Calculations on LaAgSSe [R-3m, #166] with PBEsol (remark: doubtful: the cell is unstable against strain in DFT) yield a C11 of 95.56 GPa, a C12 of 53.65 GPa, a C13 of 48.86 GPa, a C33 of 86.63 GPa and a C44 of -27.86 GPa. Calculations on YAlAs2 [P3m1] with PBEsol (remark: doubtful: the cell is unstable against strain in DFT) yield a C11 of 74.00 GPa, a C12 of 38.54 GPa, a C13 of 45.36 GPa, a C33 of 95.68 GPa and a C44 of -5.42 GPa. Calculations on TiTaPtAl5 [P4/mmm, #123] with SevenNet-l3i5 (machine-learned potential) yield a C11 of 117.6 GPa, a C12 of 125.6 GPa, a C13 of 69.48 GPa, a C33 of 99.95 GPa and a C44 of 4.36 GPa. Calculations on Ba2Rh2Zn [R-3m, #166] with PBEsol yield a C11 of 96.96 GPa, a C12 of 35.10 GPa, a C13 of 3.91 GPa, a C33 of 26.52 GPa and a C44 of -2.08 GPa. Calculations on Pt2CuIn [Fm-3m, #225] with PET-MAD-S 1.6 (machine-learned potential) (remark: doubtful: the cell is unstable against strain in DFT) yield a C11 of 102.5 GPa, a C12 of 189.1 GPa and a C44 of 71.09 GPa. Calculations on SnCSi [P3m1] with HSE06 (remark: doubtful: the cell is unstable against strain in DFT) yield a C11 of 175.6 GPa, a C12 of 68.03 GPa, a C13 of 8.02 GPa, a C33 of 49.40 GPa and a C44 of -21.38 GPa. With PBEsol, we obtain for Ge4S3Te [R3m, #160] (remark: doubtful: the cell is unstable against strain in DFT) a C11 of 48.72 GPa, a C12 of 70.94 GPa, a C13 of 8.39 GPa, a C33 of 42.16 GPa and a C44 of 13.24 GPa. Calculations on Na2ZnSiTe4 [I-4, #82] with PET-OMAD-S (machine-learned potential) yield a C11 of 43.79 GPa, a C12 of 20.77 GPa, a C13 of 20.08 GPa, a C33 of 17.22 GPa and a C44 of 10.02 GPa. With SevenNet-0+D3(BJ) (machine-learned potential), we obtain for ScZr2NbO8 [I-4, #82] a C11 of 343.4 GPa, a C12 of 136.1 GPa, a C13 of 87.29 GPa, a C33 of 283.6 GPa and a C44 of 24.35 GPa. Calculations on Al3W2V [P4/mmm, #123] with PBEsol (remark: doubtful: the cell is unstable against strain in DFT) yield a C11 of 154.4 GPa, a C12 of 228.5 GPa, a C13 of 124.2 GPa, a C33 of 367.4 GPa and a C44 of 88.84 GPa. With PET-OMat-S (machine-learned potential), we obtain for GaB4As3Sb2 [R3m, #160] a C11 of 185.2 GPa, a C12 of 45.79 GPa, a C13 of 19.71 GPa, a C33 of 84.52 GPa and a C44 of -5.61 GPa. Calculations on Zn2CuAs [Fm-3m, #225] with PET-OMat-S (machine-learned potential) (remark: doubtful: the cell is unstable against strain in DFT) yield a C11 of 59.50 GPa, a C12 of 89.27 GPa and a C44 of -2.70 GPa. With PET-OMat-S (machine-learned potential), we obtain for SrInSn [P63mc, #186] a C11 of 42.70 GPa, a C12 of 46.50 GPa, a C13 of 20.83 GPa, a C33 of 45.15 GPa and a C44 of 23.39 GPa. With SevenNet-l3i5 (machine-learned potential), we obtain for NiLi7 [Fm-3m] a C11 of 23.75 GPa, a C12 of 24.94 GPa and a C44 of 18.89 GPa. With SevenNet-l3i5 (machine-learned potential), we obtain for MgTiIrGa [F-43m, #216] a C11 of 124.3 GPa, a C12 of 154.8 GPa and a C44 of 92.08 GPa.